Within r²SCAN, Co<sub>2</sub>OsGe<sub>4</sub> (space group I4<sub>1</sub>/a) is found to have an E<sub>f</sub> of -0.04 eV per atom.
Within r²SCAN, YCuSi (space group P63/mmc) is found to have an E<sub>f</sub> of -0.74 eV per atom.
AcBi<sub>2</sub> (space group P2<sub>1</sub>/c) was studied in r2SCAN+rVV10, where its E<sub>f</sub> equals -0.86 eV per atom.
Mg15NiO16 (space group R-3m) was studied in r2SCAN+U, where its E<sub>f</sub> equals -2.93 eV per atom.
Hf<sub>2</sub>Pt<sub>2</sub>InAs (space group I-42d) was studied in r²SCAN, where its E<sub>f</sub> equals -1.01 eV per atom.
Within r²SCAN, MoGa<sub>5</sub> (space group I4/m) is found to have an E<sub>f</sub> of -0.10 eV per atom.
LiHfPtGa (space group F-43m) was studied in HSE06, where its E<sub>f</sub> equals -0.95 eV per atom.
Ga<sub>2</sub>MoO<sub>6</sub> (space group P4<sub>2</sub>/mnm) was studied in r²SCAN, where its E<sub>f</sub> equals -2.01 eV per atom.
Within PBEsol, ZnGa<sub>3</sub> (space group Pm-3m) is found to have an E<sub>f</sub> of 0.04 eV per atom.
Within r²SCAN, Mg<sub>3</sub>B<sub>5</sub>C (space group R32) is found to have an E<sub>f</sub> of -0.20 eV per atom.
HfW2N4 (space group Pmc21) was studied in r²SCAN, where its E<sub>f</sub> equals -1.09 eV per atom.
YZr3MoTc7 (space group P3m1) was studied in r²SCAN, where its E<sub>f</sub> equals -0.27 eV per atom.
lithiated spinel LiTiO<sub>2</sub> was studied in r²SCAN, where its E<sub>f</sub> equals -2.83 eV per atom.
Within r²SCAN, CsPrMgCd2S5 (space group P3m1) is found to have an E<sub>f</sub> of -1.48 eV per atom.
NiMn<sub>4</sub>N<sub>5</sub> (space group R-3m) was studied in r²SCAN, where its E<sub>f</sub> equals -0.41 eV per atom.
Within r²SCAN, CaHgTi2O6 (space group P42/nmc) is found to have an E<sub>f</sub> of -2.77 eV per atom.
PdPS (space group Pbcn) was studied in r2SCAN+rVV10, where its E<sub>f</sub> equals -0.51 eV per atom.
ordered BiSb<sub>0.5</sub>As<sub>0.5</sub> (space group Fd-3m) was studied in r2SCAN+rVV10, where its E<sub>f</sub> equals 0.04 eV per atom.
Within r2SCAN+U, triclinic WO3 (space group P-1) is found to have an E<sub>f</sub> of -2.20 eV per atom. When it is measured, the formation enthalpy is -843 kJ/mol (triclinic).
Within r²SCAN, Zr<sub>4</sub>BeB<sub>7</sub> (space group P-6m2) is found to have an E<sub>f</sub> of -0.94 eV per atom.
Within PBEsol, Ca7Si16O39 (space group R3) is found to have an E<sub>f</sub> of -2.94 eV per atom.
Na<sub>3</sub>TaNb<sub>2</sub>O<sub>6</sub> (space group P-6m2) was studied in r²SCAN, where its E<sub>f</sub> equals -2.44 eV per atom.
Within r²SCAN, TlBaAl3O6 (space group P-43m) is found to have an E<sub>f</sub> of -2.90 eV per atom.
Within HSE06, In2S3 (space group R-3c) is found to have an E<sub>f</sub> of -0.65 eV per atom. When In2S3 (I41/amd) is measured, the formation enthalpy is -355.8 kJ/mol (298 K).
Within r²SCAN, Mg7Ti9N16 (space group R-3m) is found to have an E<sub>f</sub> of -1.62 eV per atom.
Within r2SCAN+rVV10, K3Nd4InTe8 (space group R-3m) is found to have an E<sub>f</sub> of -1.54 eV per atom.
Within HSE06, NaBaTiNbO<sub>6</sub> (space group Cm) is found to have an E<sub>f</sub> of -2.89 eV per atom.
ordered W<sub>0.5</sub>Mo<sub>0.5</sub>TeS (space group Pmn2<sub>1</sub>) was studied in r2SCAN+rVV10, where its E<sub>f</sub> equals -0.45 eV per atom.
ordered Cs<sub>0.875</sub>Li<sub>0.125</sub>Pb (space group C2/c) was studied in r2SCAN+rVV10, where its E<sub>f</sub> equals -0.36 eV per atom.
Ni<sub>2</sub>Cu<sub>4</sub>Ga<sub>6</sub>Al<sub>3</sub> (space group P4/mmm) was studied in r²SCAN, where its E<sub>f</sub> equals -0.25 eV per atom.
Within r²SCAN, Sn3Te2Se (space group Pnma) is found to have an E<sub>f</sub> of -0.31 eV per atom.
KZrBi (space group P4/nmm) was studied in r²SCAN, where its E<sub>f</sub> equals -0.40 eV per atom.